Computed values

crystal  symmetry  system  functional  mean electron mass [m_e]
orthorhombic AgLi₂Na₂Rb₃Te₄  Fmm2, #42  -  DFT-HSE06  0.28
trigonal Al₆BN₈Sc  P3m1, #156  -  DFT-PBEsol  1.20
2H-CuAlO2  P63/mmc  -  DFT-r2SCAN  0.72
cristobalite-type GeO₂  P4₁2₁2, #92  +2.4% biaxial strain in the (100) plane, other dimensions held  AK13  0.66